Simulation summary

Compound; System; Method; Remark; BE(Co 2p3/2) relative to the Fermi edge with single-line experimental calibration [eV]
bare Co(0001) slab; "surface Co atom (bonded to 9 Co, and to Ti of the adsorbate; level with the adsorbate-free surface's top heavy atom; one of 2 alike) beside the adsorbed product of the step Ti(NMe2)4 → Ti(NMe2)3* + NMe2*, areal coverage of 1.19 per square nanometer"; PBEsol ΔSCF on r2SCAN+rVV10 geometries; "its lab check passed, but had no case like this; its calibration, in a metal, may not carry over; the product may have lower forms; about the mean of a spin-split line"; 778.26
CoSi2(111) without adsorbates, its outer trilayer consisting of one Co plane between two Si planes; "surface Co atom (bonded to 7 Si, and to Cl of the adsorbate; 0.5 Å below the adsorbate-free surface's top heavy atom; one of 2 alike) beside intact adsorbed SnCl4, areal coverage of 0.91 per square nanometer"; PBEsol ΔSCF on r2SCAN+rVV10 geometries; "its lab check passed, but had no case like this; partly dissociated, with a bond stretched by over 18%; its calibration, in a metal, may not carry over; at best metastable, as a reacted form is lower"; 778.31